First-principles data

Formula; Symmetry; Case; Theory; E_surf [J/m²]
GeSi4C (010); Imm2; d_slab = 5.4 Å; PET-OMAD-S (machine-learned potential); 1.38